{"formula": "wurtzite CdS", "case": "sulfur-site tin", "xc": "r2SCAN+rVV10 with HSE06 band edges", "(−/0) level relative to the valence band maximum [eV]": 1.87, "(−/0) level's depth below the conduction band minimum [eV]": 0.36}